Simulation summary

Formula & Case & Theory & Shortest As_ads–Mg_surf bond distance [Å] & Largest Δr(As–H) upon adsorption [Å] \\
\hline
AsH3 adsorbed on bare MgO(100) & coverage 0.71 per nm², intact & r2SCAN+rVV10 & 3.02 & 0.007 \\